Computed values

Calculations on Y₂Ag₂Zn₃ [C2/m] with r²SCAN yield an average Y Bader charge of 1.62 e, an average Ag Bader charge of -1.06 e and an average Zn Bader charge of -0.37 e. Calculations on Pt₁₂Ga₃Sb [P4/mmm] with r²SCAN yield an average Pt Bader charge of -0.34 e, an average Ga Bader charge of 0.99 e and an average Sb Bader charge of 1.10 e. With r2SCAN+U, we obtain for La₂CoSnO₆ [C2/m] an average La Bader charge of 2.15 e, an average Co Bader charge of 1.41 e, an average Sn Bader charge of 2.52 e and an average O Bader charge of -1.37 e. With r²SCAN, we obtain for Ta₂VC₂ [C2/m] an average Ta Bader charge of 1.52 e, an average V Bader charge of 0.96 e and an average C Bader charge of -2.00 e. Calculations on BaSr3 [P2/m] with r²SCAN yield an average Ba Bader charge of 0.36 e and an average Sr Bader charge of -0.12 e. With r²SCAN, we obtain for AgPtF₅ [C2/c] an average Ag Bader charge of 0.89 e, an average Pt Bader charge of 2.00 e and an average F Bader charge of -0.58 e. Calculations on Y₁₀Al₄Ge₁₁ [C2/m] with r²SCAN yield an average Y Bader charge of 1.57 e, an average Al Bader charge of 0.53 e and an average Ge Bader charge of -1.62 e. With r2SCAN+U+rVV10, we obtain for CuAl(SO4)2Cl·14H2O [P-1] an average Cu Bader charge of 1.38 e, an average Al Bader charge of 2.62 e, an average H Bader charge of 0.65 e, an average S Bader charge of 4.08 e, an average Cl Bader charge of -0.74 e and an average O Bader charge of -1.35 e. With r²SCAN, we obtain for YScO₃ [Imma] an average Y Bader charge of 2.22 e, an average Sc Bader charge of 2.08 e and an average O Bader charge of -1.43 e. Calculations on Ba₂AgCuSe₂F₂ [P4̄m2] with r²SCAN yield an average Ag Bader charge of 0.20 e, an average Ba Bader charge of 1.58 e, an average Cu Bader charge of 0.36 e, an average Se Bader charge of -1.01 e and an average F Bader charge of -0.86 e. Calculations on Nb₅Ge₃C [P6₃/mcm] with r²SCAN yield an average Nb Bader charge of 1.07 e, an average Ge Bader charge of -1.20 e and an average C Bader charge of -1.72 e. With r2SCAN+U, we obtain for BaPuCl5 [C2/c] an average Ba Bader charge of 1.66 e, an average Pu Bader charge of 2.08 e and an average Cl Bader charge of -0.75 e. Calculations on KPu₂Cl₇ [Cmmm] with r2SCAN+U yield an average K Bader charge of 0.93 e, an average Pu Bader charge of 2.09 e and an average Cl Bader charge of -0.73 e. Calculations on CrFe₂As₆ [P2/m] with r²SCAN yield an average Cr Bader charge of 0.91 e, an average Fe Bader charge of 0.37 e and an average As Bader charge of -0.28 e. Calculations on V3Cr2Ga [P4/mmm] with r²SCAN yield an average V Bader charge of 0.53 e, an average Cr Bader charge of -0.39 e and an average Ga Bader charge of -0.82 e. Calculations on Sr9Sn3O2 [P-3m1] with r²SCAN yield an average Sr Bader charge of 1.28 e, an average Sn Bader charge of -2.51 e and an average O Bader charge of -1.56 e.